crystal, symmetry, method, largest spin moment on one atom [μB]
Bi5LiO18V4, No. 8, PBE+U, 0.000
RhSc2Si3V, No. 62, PBE, 0.000